Formula  System  Method  Remark  s-orbital spin population in the atom's PAW sphere [electrons]
a-InGaZnO4 at a low density of 5.53 g/cm³  H atom (neighbours Ga at 1.68 Å (which has 3 O), In at 1.92 Å (4 O); nearest O at 2.67 and 2.71 Å) at an O vacancy with one H 3.2 Å away (charge 0; as H on metal; the missing O was bonded to 3 In and 1 Ga; the metals nearest to the vacant site are In at 1.9 Å, Zn at 2.1 Å, In at 2.3 Å, Ga at 3.0 Å and Ga at 3.5 Å)  LAK on r2SCAN geometries  a learned potential made the glass; this form is never the stable one in HSE06  0.002